DFT results

Crystal	Symmetry	Case	Functional	Remark	Result
Co4AsP3O4	Cm	-	DFT-PBEsol	doubtful	mh* (harmonic average over directions) 5.858 m₀
SbAsTe3	P21/m	-	DFT-r2SCAN	-	mh* (harmonic average over directions) 0.502 m₀
InGa2B3N6	P-62m	-	rev-vdW-DF2	doubtful: it relaxed to a cell whose proportions differ from the given one's by over 8%	mh* (harmonic average over directions) 0.431 m₀
Al2Ga2BP5	R3m	-	HLE17	-	mh* (harmonic average over directions) 0.311 m₀
AlIrTiCa	F-43m	-	N12	doubtful	mh* (harmonic average over directions) 1.020 m₀
SnSr2O4	P21/c	uniaxially strained by +0.8% along [010]	DFT-r2SCAN	doubtful	mh* (harmonic average over directions) 3.517 m₀
LiSbSe2	R-3m	-	DFT (LDA)	-	mh* (harmonic average over directions) 0.639 m₀; G_Hill 30.40 GPa; isotropic Young's modulus in the Voigt–Reuss–Hill (VRH) scheme 75.63 GPa; C11 98.16 GPa; C12 28.96 GPa
Li5NI2	Immm	keeping the Li5NBr2 lattice	DFT-HSE06	doubtful	mh* (harmonic average over directions) 1.487 m₀